First-principles data

Calculations on a C atom (bonded to 3 H and Ga) of intact adsorbed GaMe3 on AlN (0001) face with adsorbed fluorine (F/top-layer Al atomic ratio = 0.75) (1.00 nm⁻² coverage) with r2SCAN ΔSCF on r2SCAN+rVV10 geometries (remark: its lab check passed, but had no case like this; the slab has an unscreened polarization field; the slab's own field lowers the top's lines by roughly 0.55 eV against the substrate's; at best metastable, as a reacted form is lower; a bond of the surface opens) yield a core-level C 1s binding energy (from the vacuum level of the adsorbate-free surface, calibrated to one measured line) of 289.53 eV.